1. La4SbTe7 (P-4m2, No. 115), Se(Te) (site 2 of 5), substituted fraction x = 1/14: SOGGA (remark: doubtful) density of states N(E) averaged over approximately EF ± 0.4 eV 0.209 states/eV per atom
2. Nb, (111) slab, roughly 11 angstroms thick: hybrid DFT (HSE06) theoretical band gap 0.00 eV